Computed values

rhombohedral Cd4HgTe5 [R3m]; r2SCAN's bands fitted to HSE06's (with spin-orbit coupling); band gap of the bands used, in HSE06 with spin-orbit coupling 0.75 eV
monoclinic Mg2Te3O8 [C2/c]; HSE06 hybrid DFT; volume 14.8 Å³ per atom
rhombohedral CaNiC2O6 [R-3], double counting: following, kelvin: 600; r2SCAN+DMFT at 600 K, paramagnetic; paramagnet's gap by DMFT 6.2 eV; paramagnet's largest lasting local moment along one axis by DMFT 1.90 μB; largest instantaneous local moment along one axis by DMFT 1.91 μB
rhombohedral Bi3YSe6 [R-3]; r2SCAN+rVV10; net magnetic moment 0.00 μB per atom
Zr4ON3 [Pm-3m]; optB86b-vdW; density 7.35 g/cm³; energy above competing phases 78 meV/atom; states at Fermi level 0.37 per eV per atom
(10-11) hexagonal HgPm4S2 surface [P6_3/mmc]; r2SCAN+rVV10 (remark: perhaps lowered by a distortion); surface energy 0.92 J/m²
cubic SnTi3 [Pm-3n]; r2SCAN meta-GGA; density 5.95 g/cm³; energy above competing phases -48 meV/atom; cohesive energy 4.67 eV/atom; states at Fermi level 0.61 per eV per atom [experiment: SnTi3 (P63/mmc): density = 6 g/cm³]
(102) tetragonal ZnAg2SiTe4 surface [I-4]; r2SCAN+rVV10; surface energy 0.46 J/m²
(111) tetragonal Ga2Zr2Sc surface [P4/mbm]; r2SCAN meta-GGA; work function 3.97 eV
trigonal calcium nitride [P-3m1]; TASK; computed excess of the least direct gap over the band gap in TASK 0.36 eV
monoclinic In2Te2S [Cc], temperature: 600, bands: hse06, carriers: electrons, doping: 19; AMSET without the carriers' screening of phonons (r2SCAN's bands fitted to HSE06's, with spin-orbit coupling); Seebeck coefficient with 10¹⁹ electrons per cm³ at 600 K by AMSET -196 μV/K; peak power factor with electrons at 600 K by AMSET 5.5 μW/(cm K²); peak power factor with electrons at 600 K by AMSET along the best axis 13.2 μW/(cm K²); ratio of the best axis's peak power factor with electrons at 600 K by AMSET to the worst axis's at that doping 2.5; peak figure of merit with electrons at 600 K for an assumed lattice 0.20
triclinic Ti8O13 [P-1]; r2SCAN meta-GGA; computed band gap 0.00 eV
tetragonal In3MgSr [I-4m2]; r2SCAN meta-GGA; net magnetic moment 0.00 μB per atom
orthorhombic Ga4RhLa [Pmma], spin-orbit: if heavy; linear response in r2SCAN; electron-phonon coupling λ 0.44
triclinic VNiO3 [P-1]; r2SCAN+U; net magnetic moment 0.00 μB per atom
orthorhombic Pd3Tm4Ge [Pmm2]; r2SCAN meta-GGA; formation energy -0.99 eV per atom
rhombohedral IrSc6O12 [R-3]; r2SCAN meta-GGA; density 5.06 g/cm³; energy above competing phases 4 meV/atom; cohesive energy 6.63 eV/atom
monoclinic BaTe3O8 [C2/c]; HSE06 hybrid DFT; formation energy -1.37 eV per atom
(20-1) triclinic As2OS2 surface [P-1]; r2SCAN+D4 (remark: may be polar); surface energy 0.27 J/m²
Ti2Si2O7 [C2/m]; HSE06 hybrid DFT (remark: without LO-TO splitting); highest zone-center phonon frequency 1184 cm⁻¹
orthorhombic Er4LiGe4 [Pnma]; r2SCAN meta-GGA; bulk modulus 78 GPa
Ru3Rh5 [Pmm2]; linear response in r2SCAN; electron-phonon coupling λ in r2SCAN, with any correction for spin-orbit coupling 0.50
Ag2HfIn [Fm-3m]; r2SCAN meta-GGA; shear modulus 27 GPa; Young's modulus 74 GPa
cubic yttrium mononitride [Fm-3m], temperature: 300; Boltzmann equation in PET-MAD, on a structure that the potential relaxed and DFT didn't; share of the lattice thermal conductivity that is tunnelling between modes at 300 K by the Boltzmann equation in a learned potential 0.95 %; share of the heat-carrying phonons' scattering that is by four-phonon collisions at 300 K by the Boltzmann equation in a learned potential 7.8 %; free path beyond which half of the heat is carried at 300 K by the Boltzmann equation in a learned potential 36.3 nm; lattice thermal conductivity along a at 300 K by the Boltzmann equation in a learned potential 16.68 W/(m K); lattice thermal conductivity along b at 300 K by the Boltzmann equation in a learned potential 16.68 W/(m K); lattice thermal conductivity along c at 300 K by the Boltzmann equation in a learned potential 16.68 W/(m K)
sphalerite zinc(II) selenide; r2SCAN, for one domain at 0 K; size of the longitudinal piezoelectric coefficient d along c 0.0 pC/N
tetragonal Bi2OS2 [P4/nmm]; rev-vdW-DF2; exfoliation energy 36.0 meV/Å²
orthorhombic FeNa6O4 [Cmc2_1]; r2SCAN+U; density 2.94 g/cm³; energy above competing phases 58 meV/atom
orthorhombic lithium tetrafluoronickelate(II) [Imma]; r2SCAN+U; formation energy -2.80 eV per atom
orthorhombic GaLiTeS [I2_12_12_1]; HSE06 hybrid DFT; computed least direct gap 3.01 eV
monoclinic NiAgF5 [C2/c]; Boltzmann equation in r2SCAN+U; share of the lattice thermal conductivity that is tunnelling between modes at 300 K by the Boltzmann equation in r2SCAN+U 23.15 %; mean width of the phonons, as a share of their frequency, in r2SCAN+U at 300 K 5.9 %
rhombohedral InBi3S6 [R3m]; HSE06 hybrid DFT; computed least direct gap 1.45 eV
orthorhombic tungsten hexafluoride; r2SCAN+rVV10, harmonic; lowest frequency by r2SCAN with dispersion forces among the waves that double the primitive cell (negative if imaginary) 21.4 cm⁻¹; highest phonon at Γ without the LO shift by r2SCAN 765 cm⁻¹; lowest optical phonon at Γ (negative if imaginary) by r2SCAN 34 cm⁻¹; mean phonon frequency by r2SCAN 321 cm⁻¹; zero-point energy by r2SCAN 59.7 meV per atom; ratio of the lowest phonon gap's upper edge to its lower by r2SCAN with dispersion forces (1 if there is no gap) 1.31